DFT results

r2SCAN+rVV10 on r2SCAN geometries gives an extra Be atom in amorphous fluorosilicate glass (SiOF) with 7% F (charge state q = +2, electron chemical potential at midgap, average over the cells' most stable sites) (remark: not checked against measurements; the glass is a bond-switching model) a solution energy (against bulk Be) of 1.28 eV and a solution energy (against a free Be atom) of -2.60 eV.

DD-r2SCAN predicts that substitutional Ir on the Al site in w-AlN (μ_tot(q = 0) = 2 μB, μ_tot(q = -1) = 3 μB) has a mass-weighted displacement ΔQ between the charge states (0/-1) of 4.18 amu^½ Å and a largest displacement of an atom between the charge states (0/-1) of 0.32 Å.

r2SCAN+rVV10 gives a free-standing (011) film of 8 cation layers cut from polar orthorhombic (Pca21) ZrO2 (polar axis c, with 3 × (O replaced by NH) on each face per 38 Å² cell) (remark: not checked against measurements) a change from the bulk in the spacing between cation layers 4 and 5 (counted from the polarization's positive face) of -1.7 %, a change from the bulk in the spacing between cation layers 5 and 6 (counted from the polarization's positive face) of -1.5 % and a change from the bulk in the spacing between cation layers 6 and 7 (counted from the polarization's positive face) of 7.2 %.

DD-RSH-CAM + a hydrogenic model with r2SCAN's band mass predicts that an interstitial Li atom in Al2SbAs in P-4m2, tetragonal (alloy with an ordered atomic arrangement) (remark: a lower state may be missing; spin-orbit coupling matters here, and is left out; this method missed its lab check) has a transition level above valence band (+1/0) of 1.40 eV and a transition level below conduction band (+1/0) of 0.02 eV.

transition-state theory with Eckart tunneling on ωB97M-V//ωB97X-D3(BJ) predicts that Ti(OH)2I2 + H2O → Ti(OH)3I + HI (gas-phase protonolysis) (remark: this method missed its lab check on rates) has a log10 of the reaction probability per collision (100 °C, high-pressure limit) of -6.9, a log10 of the reaction probability per collision (200 °C, high-pressure limit) of -6.4, a log10 of the reaction probability per collision (300 °C, high-pressure limit) of -6.1 and a log10 of the reaction probability per collision (400 °C, high-pressure limit) of -5.8.

rev-vdW-DF2 predicts that the Ir(100) surface with adsorbed Ir(acac)3 (acac: acetylacetonate) has a shortest bond from adsorbate C to surface Ir of 2.10 Å, a shortest bond from adsorbate O to surface Ir of 2.19 Å, a longest C-C bond length within the adsorbate of 1.52 Å, a longest Ir-O bond length within the adsorbate of 2.02 Å and a longest C-O bond length within the adsorbate of 1.42 Å.

DD-PBE0 on HSE06 geometries gives substitutional Zr on the Hf site adjacent to an interstitial H atom in m-HfO2 (charge 0, spin 1/2, about C1 symmetry, nucleus: Hf with 7 O at 2.05 to 2.25 Å, 3.34 Å from the atom with the most spin) (remark: hardly checked against measurements for such a metal; this charge is never the stable one; the isotropic part lacks core polarization) an isotropic ¹⁷⁷Hf hyperfine coupling a of 14.6 MHz and an axial ¹⁷⁷Hf hyperfine coupling b (A∥ = a + 2b) of -0.56 MHz.

r²SCAN gives an O atom (bonded to 3 Ga and 1 Zn; 2.26 Å from the defect) at an O vacancy holding one H (charge -1; as H on metal; the missing O was bonded to 3 Ga; nearest metals Ga at 1.6 Å, Ga at 1.7 Å, Ga at 2.1 Å, Ga at 3.2 Å and Ga at 3.6 Å) in amorphous gallium-zinc oxide (5:1 Ga:Zn) (remark: such values missed their lab check; a learned potential made the glass; metals trap two of the electrons) a quadrupole coupling C_Q of ¹⁷O of 4.47 MHz and a field-gradient asymmetry η of 0.31.

ωB97X-D3(BJ) predicts that Rh(C2H4)(acac) + CH4 → RhH(C2H4)(acac)(CH3) (gas phase, oxidative addition) (acac: acetylacetonate) has a reaction entropy at 298 K and 1 bar of -136.3 J/(mol K) and a zero-point contribution to the reaction enthalpy of 2.9 kJ/mol.

DD-PBE0 predicts that Cl interstitial in amorphous In-Ga-Zn-O (In:Ga:Zn = 1:4:1) (EF − E_CBM = 0, Δμ = 0 with respect to ½Cl2) (remark: a learned potential made the glass; not checked against measurements) has a standard deviation over sites of the formation energy (charge -1) of 0.56 eV.

PBEsol ΔSCF on r2SCAN+rVV10 geometries gives a surface Zn atom (bonded to H, 2 F and 2 O; 0.9 Å below the adsorbate-free surface's top heavy atom) beside reacted B2H6 (rearranged) on fluorinated wurtzite ZnO(10-10) (F coverage 11.9 nm⁻²) (adsorption density 0.75 nm⁻²) (remark: its lab check passed, but had no case like this; the surface is metastable, as it has a lower form; other products may be lower) a core-level Zn 2p3/2 binding-energy shift (relative to the substrate's own line) of 0.59 eV.

LAK with a full core hole on r2SCAN geometries gives an O atom (neighbours Ga at 1.83 Å (which has 4 O), Ga at 1.87 Å (5 O), In at 2.16 Å (6 O)) in amorphous indium-gallium oxide (1:2 In:Ga) (pristine, quenched model 5, 1 eV broadening, energies calibrated against the measured ZnO peak) (remark: not checked against measurements; a learned potential made the glass) a peak cross-section of the O K-edge absorption (1st of 2 peaks) of 1.22 Mb and a peak cross-section of the O K-edge absorption (2nd of 2 peaks) of 0.62 Mb.

r²SCAN predicts that a free-standing (10-10) slab, 0.79 nm thick, of NbSi2 in P6222, hexagonal ([1-210] transport at 300 K, 11-atomic-layer slab with two Si-terminated surfaces, each cleaved 0.66 Å above the underlying Si layer) (remark: not checked against measurements) has a ballistic conductance per width of 2.44 G₀/nm, a ballistic conductance per cross-sectional area of 0.240 ×10¹⁵ S/m², a ratio to the bulk's ballistic conductance per area of 0.671 and a ratio to the bulk's conductivity (at the same constant relaxation time) of 0.466.

optB88-vdW on rev-vdW-DF2 geometries gives an ordered monolayer of the carboxylic acid C12H24O2 (R-COOH → RCOO* + ½ H2, R = undecyl) on clean Rh(111) (remark: not checked against measurements; a small difference, which magnifies errors) a reaction energy per added molecule (on going from 4.02 to 4.60 per nm², negative if favourable) of -2.1 eV and a reaction energy per added molecule (on going from 4.60 to 5.36 per nm², negative if favourable) of -2.0 eV.

rev-vdW-DF2//r2SCAN+rVV10 gives the etch step *Ta + *OH + HCl(g) + H2O(g) → *Ta-Cl + H2O(g) + H2O(g) (HCl turning OH into H2O, with H2O as the proton's relay) on OH-terminated amorphous Ta2O5 (4.7 OH nm⁻²) (Ta site with six starting O neighbours at 1.90, 1.90, 1.90, 2.04, 2.09, 2.10 Å, cell area 1.27 nm²) (remark: not checked against measurements; one patch of a glass that a learned potential made; the surface is metastable, as it has a lower form) a co-adsorption energy of both molecules before reaction (negative if bound) of -1.13 eV, a reaction energy (from the separated reactants to the separated products) of 0.70 eV, a reaction energy (from the separated reactants to the separated products, at the best site found) of -0.41 eV and a reaction energy (from the separated reactants to the adsorbed products, before desorption) of -1.06 eV.

HSE06-D3(BJ)//r2SCAN+rVV10 predicts that the reaction Al(dmae)* + 2 F* → Al vacancy + AlF2(dmae)(g) (dmae = 2-dimethylaminoethoxide) at a top Al atom (originally bonded to 6 F) on α-AlF3(01-12) at its sixfold-coordinated site (surface unit cell of 1.92 nm²) (remark: not checked against measurements) has a desorption energy of the etch product of 5.24 eV.